Computed values

When wurtzite SiC (started as wurtzite) is calculated with GFN1-xTB (tight binding), the relative energy E_rel vs. the P63mc (form 1) polymorph is 19.63 meV/atom.